Compound	Symmetry	Case	Theory	Result	experimental value
LiIr	P-6m2	Co_{Ir} center, 1-in-18 replacement	DFT (PBEsol)	substitution energy 0.69 eV	-
ordered Cd0.5Zn0.5Se	Cm	(010) slab, t_film = 6.2 Å	DFT (PBEsol)	CBM depth below vacuum 3.91 eV	-
monoclinic NiWO4	-	-	DFT (PBE)	calculated VBM–CBM gap 0.63 eV	band gap = 2.97 eV (wolframite)
HfZr2N3	P-3m1	-	SevenNet-0 (machine-learned potential)	K_0 268 GPa	-
BaNiS2	P4/nmm	-	DFT-LDA	E_f -1.48 eV/atom	-
zinc-blende AlAs	F-43m	(110) surface, 8.1 Å film	DFT (PBE)	CBM depth below vacuum 4.19 eV	AlAs (zincblende, F-43m): electron affinity = 3.5 eV (298 K)
TaC	I4/mmm	-	r2SCAN meta-GGA	density of electronic states g(E) within roughly 0.4 eV on either side of the Fermi level 0.305 states/eV per atom	-
SiC	Cm	(010) surface, 7.0 Å film	DFT (PBE)	work function Φ 4.80 eV	SiC (phase not stated): work function = 3.5 eV (effective Richardson value, thermionic emission)